First-principles data

formula; space group; system; functional; remark; electron affinity (EA) [eV]
HfZrS2Te2; -; 2D sheet; HSE; -; 4.99
monoclinic Cs2Zn2STe2; C2/m, #12; (010) slab, 11.0 Å film; r2SCAN+D4; -; 2.13
CaAg2S2; P-3m1; (10-11) surface, 9.5 Å film; MS2; -; 3.40
rhombohedral In3GaAsSb3; R3m, #160; (11-20) slab, 6.7 Å film; HSE; -; 4.32
triclinic La3AuS6; P-1, #2; (110) slab, 7.1 Å film; HISS+SOC; -; 4.06
triclinic AsNbO4; P-1, #2; 2D sheet, 2 layers; DFT-LDA; -; 3.71
rhombohedral RbLi2SbBr6; R-3, #148; (11-20) slab, 10.3 Å film; EV93; -; 3.40
monoclinic Cd4HgS3Te2; Cm, #8; (010) slab, 4.3 Å film; r2SCAN+D4; -; 3.54
monoclinic K2CdSbH; P2_1/m, #11; (010) slab, 4.8 Å film; GGA-PBEsol; -; 1.49
trigonal SnGeSiO6; P312, #149; (11-20) slab, 9.6 Å film; r2SCAN-L; -; 5.79
hexagonal perovskite BaNiO3; -; (11-20) slab, 8.4 Å film; optB88-vdW; -; 4.13
ScSbSe3; -; 2D sheet; r²SCAN; -; 4.60
rhombohedral Cd4ZnS5; R3m, #160; (11-20) slab, 8.1 Å film; r²SCAN; -; 4.08
monoclinic Pt4S3Se5; Cm, #8; 2D sheet, 2 layers; HISS; doubtful; 4.03
hexagonal YFBr2; P6_3/mmc, #194; 2D sheet, 2 layers; N12; -; 3.39
monoclinic CdGeO3; C2/c, #15; (001) slab, 10.5 Å film; r²SCAN; -; 4.86
YHBrI; P-3m1; sheet, 2 layers; MS0; -; 2.69
Ga2BN2P; Imm2; (100) surface, 4.8 Å film; r²SCAN; -; 4.40
Hf2TiS6; -; sheet; HSE; -; 5.22
W2S3Te; -; selenium-for-sulfur substitution (SeS) (site 2 of 3) in a sheet, 4.17% Se; HISS; doubtful; 4.21
monoclinic CaPb2O2Cl2; C2/m, #12; 2D sheet, 1 layer; HSE; -; 2.62
triclinic Mg2Ta2O7; P-1, #2; (010) slab, 5.1 Å film; GGA-PBEsol; -; 2.83
Tl2ZrBr6; -; thin film exposing the (001) face, about 12 Å thick (on the ordered crystal's own axes), with I for the outermost Br; TM; -; 3.92
In4Se3S; -; antimony-for-selenium substitution (SbSe) (site 3 of 3) in a sheet, 1 in 12; DFT-LDA; doubtful; 5.70
double perovskite La2NiTiO6; -; (010) slab, 8.3 Å film; WC; -; 4.22
monoclinic Cd3Zn2S5; C2, #5; (100) slab, 4.5 Å film; HISS; -; 3.74
TiCo2Se3; P21/m; sheet, 2 layers; HSE; doubtful; 4.59
KIrF6; -; thin film exposing the (11-20) face, about 8 Å thick (on the ordered crystal's own axes), with Cl for the outermost F; HSE; -; 6.68
B5As3Sb2; C2; (100) surface, 15.7 Å film; r²SCAN; -; 4.99
CoC4N2H4Cl2; -; 2D sheet; HISS; -; 3.70
monoclinic CaBiO2Cl; P2_1/m, #11; (010) slab, 8.2 Å film; r2SCAN+D4+SOC; -; 2.64
rhombohedral Li2CaAg2As2; R-3m, #166; (10-11) slab, 7.5 Å film; r²SCAN; -; 3.07